We ran GGA-PBEsol on LaO(110) surface [#225] (7.2 Å film) and found that its work function is 2.58 eV.
When the (010) surface of Ta3CN2 [Amm2] (18.4 Å film) is calculated with r²SCAN, the work function is 4.51 eV.